First-principles data

DD-PBE0 on HSE06 geometries predicts that the O vacancy in c-diindium trioxide (charge +1, spin 1/2, about C1 symmetry, nucleus: In with 6 O at 2.13 to 2.22 Å, 6.74 Å from the atom with the most spin) (remark: probably depends on the cell's size) has a ¹¹⁵In nuclear quadrupole coupling constant of -118 MHz and a N↑ − N↓ in the atom's Voronoi cell of 0.008 electrons.
PBEsol on HSE06 geometries predicts that Se on O's site in InGaZnO4 (P2/m) (Ga and Zn ordered in rows, charge +1, spin 1/2, on the O site with 2 Ga and 2 Zn at a mean 2.03 Å, about Cs symmetry, nucleus: In with 6 O at 2.12 to 2.27 Å, 3.44 Å from the atom with the most spin) (remark: this charge is never the stable one) has a ¹¹⁵In nuclear quadrupole coupling constant of 169 MHz and a N↑ − N↓ in the atom's Voronoi cell of 0.000 electrons.